We ran DFT-r2SCAN on an interstitial Ru atom in 4H-SiC (4H polytype, charge -2, atom: C with 4 Si at 1.74 to 2.02 Å and 1 Ru at 2.09 Å, 2.1 Å from the defect) and found that its Bader charge of C (ground state) is -2.52 e and its change in the Bader charge of C (from the perfect crystal) is 0.21 e.

We ran DFT-HSE06 on an interstitial F atom in bixbyite In2O3 in #206 (charge 0, spin 1/2, about C1 symmetry, nucleus: O with 3 In at 2.11 to 2.27 Å and 1 F at 2.26 Å, with the most spin) and found that its net p spin on the atom (in its PAW sphere) is 0.701 electrons.

We ran transition-state theory on HSE06-D3(BJ)//r2SCAN+rVV10 on the reaction [C4H9S]* + Ru(tmm)(CO)3 → [C4H9S]Ru(tmm)(CO)2* + CO (Ru(tmm)(CO)3 = tricarbonyl(trimethylenemethane)ruthenium) at a full inhibitor layer of butanethiol (bound by BuSH + OH* → C4H9S* + H2O; 3.1 per nm²), less one molecule per cell, on amorphous Ta2O5 with 4.7 OH/nm² (1.27 nm² cell, gas at 10 Pa) (remark: not checked against measurements; an unconfirmed saddle; one patch of a glass that a learned potential made; the slab has a lower form; with estimated vibrations) and found that its log10 of the net rate per site in s⁻¹, ignoring competing reactions (150 °C) is -14.4, its log10 of the net rate per site in s⁻¹, ignoring competing reactions (250 °C) is -11.9 and its log10 of the net rate per site in s⁻¹, ignoring competing reactions (350 °C) is -10.2.

When Ruddlesden-Popper Ba4Sn3O10 (stress-free, space group I4/mmm, the ideal Ruddlesden-Popper cell's axes a ≤ b, single domain at 0 K and fixed strain) is calculated with DFT-PBEsol, the static permittivity along a is 22.2, the static permittivity along b is 22.2 and the static permittivity along c is 17.0.

When an isolated system of one neutral lead atom and one neutral bismuth atom (lowest electronic state found, relative to the separate atoms) is calculated with scalar-relativistic ωB97M-V (remark: not checked against measurements; lacks spin-orbit coupling, which matters here), the interaction energy (2 Å apart) is 4.727 eV, the interaction energy (2.2 Å apart) is 0.616 eV, the interaction energy (2.4 Å apart) is -1.012 eV and the interaction energy (2.6 Å apart) is -1.764 eV.

When restructured clean β-Ga2O3(010) after O-to-Br exchange of 0.7 O nm⁻² at 2 Br per O removed (1.37 nm² cell) is calculated with r2SCAN+rVV10 (remark: a rebuilt layer, which a real surface needn't reach), the mean Bader charge before the modification (surface Ga bonded to 1 Br of the added atoms) is 1.92 e, the mean Bader charge after the modification (surface Ga bonded to 1 Br of the added atoms) is 1.86 e, the mean length of the intact back bonds to O before the modification (surface Ga bonded to 1 Br of the added atoms) is 1.964 Å and the mean length of the intact back bonds to O after the modification (surface Ga bonded to 1 Br of the added atoms) is 1.895 Å.

When surface decomposition of MoO(OH)Cl2* to MoO2Cl2* + H* on the Si termination of Mo5Si3(110) is calculated with harmonic transition-state theory on rev-vdW-DF2 (remark: this method missed its lab check on barriers; a bond is so stretched that an adsorbate may be little more than its pieces; a lower path, on which other bonds change too, may exist; the barrier may be far too high, as the path may not begin at the reactant's lowest pose), the log10 of the forward rate constant in s⁻¹ (200 °C) is -1.4, the log10 of the forward rate constant in s⁻¹ (300 °C) is 1.1 and the log10 of the forward rate constant in s⁻¹ (400 °C) is 2.9.

When the reaction Al(CH3CH(CH2)CH3)2Cl* → Al(CH3CH(CH2)CH3)Cl* + CH3CH(CH2)CH3* on Al/Rh-terminated RhAl(110) is calculated with harmonic transition-state theory on RPBE//rev-vdW-DF2 (remark: an adsorbate has partly split), the log10 of the forward rate constant in s⁻¹ (200 °C) is 9.6, the log10 of the forward rate constant in s⁻¹ (300 °C) is 10.2 and the log10 of the forward rate constant in s⁻¹ (400 °C) is 10.6.

When C15 NaPt2 in Fd-3m (r2SCAN structure) is calculated with DFT-r2SCAN, the ballistic conductance per area (across the (001) plane) is 0.576 ×10¹⁵ S/m², the ballistic conductance per area (across the (110) plane) is 0.573 ×10¹⁵ S/m² and the ballistic conductance per area (across the (111) plane) is 0.527 ×10¹⁵ S/m².

We ran rev-vdW-DF2 on cyclo[CH2CH2CH2CHCHCH] adsorbed on Co(0001) and found that its net Bader charge on the adsorbate is -0.34 e, its work function change on adsorption (one adsorbate per 0.85 nm²) is -1.09 eV and its highest harmonic wavenumber of the adsorbate is 2973 cm-1.

We ran r2SCAN + T-matrix and Boltzmann transport on an interstitial C atom in Ge (charge +1, 1 unpaired electron, no free-carrier scattering, 1e20 defects/cm³) (remark: this method missed its lab check on dopants that give free carriers; leaves out scattering by the defect's spin or reorientation; rough, as its electronic state depends on the k-points) and found that its lattice thermal conductivity at 300 K (free paths limited by boundaries to 20 nm) is 6.73 W/(m K), its lattice thermal conductivity at 300 K (free paths limited by boundaries to 100 nm) is 12.4 W/(m K) and its lattice thermal conductivity at 300 K (free paths limited by boundaries to 1000 nm) is 19.6 W/(m K).

When a free-standing (100) film of 6 cation layers cut from antipolar orthorhombic (Pbca) ZrO2 (indexed on a 10.1 × 5.3 × 5.1 Å cell, with 1 × (O replaced by NH) on each face per 27 Å² cell) is calculated with one-shot HSE06 on r2SCAN+rVV10 orbitals and geometries (remark: not checked against measurements; sensitive to the arrangement of H; the k-mesh can miss a band edge), the electron affinity (from the bulk band edge, mean of both faces) is 2.12 eV.

We ran PBEsol ΔSCF on r2SCAN+rVV10 geometries on a C atom (bonded to H and 2 N; C-N 1.32 to 1.34 Å) of gaseous 1,2,4-triazole (isolated molecule) and found that its core-level C 1s binding energy (from the vacuum level, calibrated to one measured line) is 292.77 eV and its core-level C 1s binding-energy shift (relative to C bonded to 4 H in gaseous CH4) is 1.93 eV.

When the gas-phase ion-pair formation e⁻ + MgEt2 → MgEt⁺ + C2H5⁻ + e⁻ is calculated with CCSD(T)//ωB97X-D3(BJ) (remark: not checked against measurements), the thermochemical threshold energy at 0 K is 9.02 eV.

We ran rev-vdW-DF2//r2SCAN+rVV10 on the reaction Ga(acac)2* + F* → GaF(acac)2(g) at the added Ga atom (originally bonded to 6 F) on GaF3(01-12) with a single GaF3 unit added (2.01 nm² cell) (remark: not checked against measurements; a state may be metastable) and found that its desorption energy of the etch product is 2.83 eV.

When one impact of a neutral 8 eV He atom on clean W(100) (incident along the normal, on a line that passes 1.18 Å from W at the top and 1.37 Å from W 1.5 Å below the top, slab at 0 K, at the moment of the greatest force on the projectile) is calculated with r2SCAN+rVV10 on r2SCAN geometries (remark: not checked against measurements; one trajectory, not a mean), the potential energy (relative to the slab at rest and the projectile far away) is 6.50 eV.